DFT results

According to PBEsol, trigonal RaVSeO₆ in P312 (at 6 GPa) has a DOS within ~0.2 eV of E$_F$ of 0.210 states/eV per atom.